Computed values

When Ni on Mg's site in rutile MgF2 (P42/mnm) is calculated with DD-RSH-CAM (remark: this charge state isn't settled), the closest nickel–fluorine distance, charge state +2 is 1.73 angstrom, the Ni off-site displacement, q = +2 is 0.01 angstrom, the closest nickel–fluorine distance, charge state +1 is 1.88 angstrom, the Ni off-site displacement, q = +1 is 0.00 angstrom, the closest nickel–fluorine distance, charge state -1 is 2.10 angstrom and the Ni off-site displacement, q = -1 is 0.00 angstrom.